Simulation summary

According to r2SCAN meta-GGA, BaTi₂O₅ (barium dititanate) (space group Pnma, orthorhombic) (-0.8% axial strain in the [010] direction) has a calculated minimum direct band gap of 3.505 eV.

According to GGA-PBEsol, Zr₃Ni₄Sb₂As₂ (space group I4̄2m, tetragonal) has a calculated minimum direct band gap of 0.885 eV.

At the GW (G0W0@HSE06) level, ScGe2SbTe5 (space group P3m1) (at 2 GPa) (remark: doubtful) shows a calculated minimum direct band gap of 0.491 eV.

According to HSE06 hybrid DFT, MgZnSSe (space group P63mc) has a calculated minimum direct band gap of 3.106 eV and a median of the energy distribution of optical transitions of 7.441 eV.

At the HSE06 hybrid DFT level, Al6PAs5 (space group R3) shows a calculated minimum direct band gap of 2.649 eV, an isotropic shear modulus μ (Hill approximation) of 44.52 GPa, a VRH Young's modulus of 112.4 GPa, a C11 of 143.7 GPa, a C12 of 52.94 GPa and a C13 of 37.67 GPa.

According to HISS, C₄H₆ (space group C2/m, monoclinic) has a calculated minimum direct band gap of 6.894 eV.

According to HSE06 hybrid DFT, CaMgPH (space group R3̄m, rhombohedral) has a calculated minimum direct band gap of 3.161 eV and a reciprocal of the direction-averaged inverse hole effective mass of 0.413 m_e.

According to PBEsol+D3(BJ), BaCdSbF (space group P4/nmm) has a calculated minimum direct band gap of 0.186 eV.